| Formula | Symmetry | Case | Theory | Remark | Result |
|---|---|---|---|---|---|
| CdY4Se7 | Cm | - | PET-OMat-S (machine-learned potential) | - | shear modulus (Hill average) 26.46 GPa; Young's modulus (Hill average) 69.25 GPa; Poisson's ratio (Hill average) 0.309; longitudinal speed of sound in a polycrystal 4.190 km/s; transverse speed of sound in a polycrystal 2.205 km/s; elastic Debye temperature 247.9 K |
| Be2Zn3S4Se | I-4m2 | strained +2.4% in shear between [100] and [001] | DFT-r2SCAN | without LO-TO splitting | highest zone-center phonon frequency 594 cm-1 |
| Ba2SrP2O6 | C2/m | - | DFT-r2SCAN | - | density 4.976 g/cm³; mean distance to the nearest neighbour 1.884 Å; lattice constant a 10.50 Å; lattice constant b 5.631 Å; lattice constant c 7.354 Å; β of the conventional cell 127.0 ° |
| Hg2SnGeP4 | I-4 | constrained to the Hg2SnSiP4 lattice | r2SCANh | - | calculated band gap 0.86 eV |
| RbMg4P2Bi | R-3m | - | PET-MAD-S 1.6 (machine-learned potential) | - | lowest optical phonon at the zone centre (negative if imaginary) 54.28 cm⁻¹ |
| BaBeGeO4 | Cm | - | DFT (LDA) | - | volume 13.8 Å³/atom |
| PbCdTe2 | Pmc2_1 | - | DFT-PBEsol | - | volume 38.3 Å³/atom |
| NbSn3S8 | P-3m1 | - | BEEF-vdW | - | volume 25.0 Å³/atom |
| Ca2PdCu | Fm-3m | - | PET-OMat-S (machine-learned potential) | - | formation energy -0.38 eV/atom |
| ZrVRu2 | P4/mmm | - | DFT-r2SCAN | - | density of states within about 0.2 eV of the Fermi level 1.154 states/eV per atom; mean Fermi velocity 2.412 10⁵ m/s; resistivity times mean free path, ρλ (mean over directions) 9.487 10⁻¹⁶ Ω m²; resistivity times mean free path, ρλ (in the basal plane) 10.84 10⁻¹⁶ Ω m²; resistivity times mean free path, ρλ (along c) 7.588 10⁻¹⁶ Ω m² |
| CaGa2Sb2O7 | R32 | - | OFR2 | - | formation energy -1.87 eV/atom |
| Rb4BiAsSb4 | Fmm2 | - | DFT-r2SCAN | - | lowest optical phonon at the zone centre (negative if imaginary) 21.82 cm⁻¹ |
| CdLa2SiO6 | R-3 | constrained to the MgLa2SiO6 lattice | EV93 | - | calculated band gap 4.48 eV |
| CaZrHf2O7 | C2 | (001) biaxial strain, ε = +1% | PET-MAD-S 1.6 (machine-learned potential) | - | volume 15.5 Å³/atom |
| CsPbBr3 | I4/mcm | - | SevenNet-0+D3(BJ) (machine-learned potential) | - | formation energy -1.54 eV/atom |
| GaAl3PAs3 | Cm | under biaxial strain of -1.5% in the (010) plane, other dimensions fixed | GFN1-xTB (tight binding) | - | energy relative to the unstrained cell 4.970 meV/atom; mean in-plane stress, positive in tension -2.509 GPa |